DFT results

formula & symmetry & system & method & result \\
\hline
PbPtF4 & I4/mcm & - & DFT-HSE06 & calculated band gap 3.59 eV \\
silver tantalum sulfide AgTaS$_{3}$ & Cmcm & - & BEEF-vdW & calculated band gap 0.00 eV \\
Li2Fe3SbO8 & Cc & - & r²SCAN+U & spin polarisation of a current along its best direction 0.0 %; largest altermagnetic splitting 0.00 eV; mean altermagnetic splitting 0.000 eV; lead of the best altermagnetic order over the best other -0.4 meV per magnetic atom \\
intermetallic YPtCd$_{2}$ & Cmcm & - & DFT-r2SCAN & volume 21.7 Å³/atom \\
thallium tin sulfide Tl$_{2}$SnS$_{3}$ & P2$_{1}$/m & element: Sn & r²SCAN, calibrated & isomer shift of ¹¹⁹Sn 1.18 mm/s \\
yttrium beryllium nickel oxide Y$_{2}$BeNiO$_{6}$ & Fm$\bar{3}$m & - & r²SCAN+U & formation energy -2.63 eV/atom \\
TaTl8S & P-3m1 & - & r²SCAN+rVV10 & volume 26.7 Å³/atom \\
rubidium uranium oxide RbU$_{2}$O$_{6}$ & Cmcm & - & DFT-r2SCAN & net magnetic moment 0.00 μB/atom \\
NbSeBr & R3m & - & DFT-r2SCAN & formation energy -1.10 eV/atom \\
Pb$_{5}$O$_{4}$S & Pmmn & - & r²SCAN+rVV10 & net magnetic moment 0.00 μB/atom \\
sodium nickel selenide NaNiSe & P4/nmm & - & r²SCAN+rVV10 & volume 17.4 Å³/atom \\
barium lanthanum iridium oxide Ba$_{2}$LaIrO$_{6}$ & C2/m & - & DFT-HSE06 & net magnetic moment 0.00 μB/atom \\